Simulation summary

- dolomite-type MnSnB₂O₆: r2SCAN+U effective hole mass parallel to the ab plane 6.6 m_e, effective mass of holes in the c direction 6.1 m_e